{"formula": "LiCuO2", "sg": "C2/m, #12", "xc": "r²SCAN+U+rVV10, harmonic", "r²SCAN+U mean phonon frequency ⟨ω⟩ [cm⁻¹]": 378, "highest r2SCAN+U phonon frequency [cm⁻¹]": 726, "phonon zero-point energy EZP from r2SCAN with a Hubbard U correction [meV per atom]": 70.3, "heat capacity per unit volume at 298 K in the harmonic approximation (r2SCAN+U with van der Waals corrections) [MJ/(m³·K)]": 3.41}